{"formula": "Ba8Nb7ReO28", "sg": "Cm", "xc": "DFT-r2SCAN", "volumetric mass density [g cm⁻³]": 4.48, "formation energy ΔE_cp relative to the most competing phases [meV per atom]": 114, "E_coh [eV atom⁻¹]": 6.34}
{"formula": "Ag3AuTe2", "sg": "I4132", "expt.": "density = 9.1 g/cm³ (petzite)", "xc": "DFT-r2SCAN", "volumetric mass density [g cm⁻³]": 9.00, "formation energy ΔE_cp relative to the most competing phases [meV per atom]": 0, "E_coh [eV atom⁻¹]": 2.86}
{"formula": "Nb2MoB2", "sg": "P4/mbm", "xc": "DFT-r2SCAN", "volumetric mass density [g cm⁻³]": 8.25, "formation energy ΔE_cp relative to the most competing phases [meV per atom]": -39, "E_coh [eV atom⁻¹]": 6.89, "electronic density of states at the Fermi level N(E_F) [per eV per atom]": 0.26}
{"formula": "LaGaSe2", "sg": "R-3m", "xc": "r2SCAN+rVV10", "volumetric mass density [g cm⁻³]": 5.23, "formation energy ΔE_cp relative to the most competing phases [meV per atom]": 210, "E_coh [eV atom⁻¹]": 4.60}
{"formula": "Sr8Bi5Br", "sg": "I-4", "xc": "r2SCAN+rVV10", "volumetric mass density [g cm⁻³]": 5.92, "formation energy ΔE_cp relative to the most competing phases [meV per atom]": 18, "E_coh [eV atom⁻¹]": 3.41}
{"formula": "DyNiGa2", "sg": "Cmcm", "xc": "DFT-r2SCAN", "volumetric mass density [g cm⁻³]": 8.83, "formation energy ΔE_cp relative to the most competing phases [meV per atom]": -20, "electronic density of states at the Fermi level N(E_F) [per eV per atom]": 0.37}
{"formula": "Ti2SnO6", "sg": "Pnnm", "xc": "DFT-r2SCAN", "volumetric mass density [g cm⁻³]": 5.22, "formation energy ΔE_cp relative to the most competing phases [meV per atom]": 27, "E_coh [eV atom⁻¹]": 6.11}
{"formula": "RhI3", "sg": "C2/m", "expt.": "density = 6.4 g/cm³", "xc": "r2SCAN+D4", "volumetric mass density [g cm⁻³]": 6.06, "formation energy ΔE_cp relative to the most competing phases [meV per atom]": -231}
{"formula": "Al35GeAs36", "sg": "P-3m1", "xc": "DFT-r2SCAN", "volumetric mass density [g cm⁻³]": 4.72, "formation energy ΔE_cp relative to the most competing phases [meV per atom]": 320, "E_coh [eV atom⁻¹]": 3.52, "electronic density of states at the Fermi level N(E_F) [per eV per atom]": 0.14}
{"formula": "Ba16Hf3Ti12SiO48", "sg": "I4mm", "xc": "DFT-HSE06", "volumetric mass density [g cm⁻³]": 6.52, "formation energy ΔE_cp relative to the most competing phases [meV per atom]": 34}
{"formula": "KScS2", "sg": "R-3m", "xc": "r2SCAN+rVV10", "volumetric mass density [g cm⁻³]": 2.71, "formation energy ΔE_cp relative to the most competing phases [meV per atom]": -102, "E_coh [eV atom⁻¹]": 4.88}
{"formula": "YScIn", "sg": "P63/mmc", "xc": "r2SCAN+rVV10", "volumetric mass density [g cm⁻³]": 5.41, "formation energy ΔE_cp relative to the most competing phases [meV per atom]": 16, "E_coh [eV atom⁻¹]": 4.22, "electronic density of states at the Fermi level N(E_F) [per eV per atom]": 0.92}
{"formula": "CoSb3", "sg": "Im-3", "expt.": "density = 7.63 g/cm³ (skutterudite, single crystal, X-ray density from cell constant, single-crystal X-ray diffraction)", "xc": "r2SCAN+rVV10", "volumetric mass density [g cm⁻³]": 7.66, "formation energy ΔE_cp relative to the most competing phases [meV per atom]": -67, "E_coh [eV atom⁻¹]": 3.47}
{"formula": "Sc2NiAl4Ge2", "sg": "I4/mmm", "xc": "r2SCAN+rVV10", "volumetric mass density [g cm⁻³]": 4.43, "formation energy ΔE_cp relative to the most competing phases [meV per atom]": -4, "E_coh [eV atom⁻¹]": 4.68, "electronic density of states at the Fermi level N(E_F) [per eV per atom]": 0.30}
{"formula": "La3SbO3", "sg": "C2/m", "xc": "DFT-r2SCAN", "volumetric mass density [g cm⁻³]": 6.26, "formation energy ΔE_cp relative to the most competing phases [meV per atom]": -12, "E_coh [eV atom⁻¹]": 6.35}
{"formula": "KAg2SbS4", "sg": "I-42m", "xc": "DFT-r2SCAN", "volumetric mass density [g cm⁻³]": 4.13, "formation energy ΔE_cp relative to the most competing phases [meV per atom]": -1, "E_coh [eV atom⁻¹]": 3.11}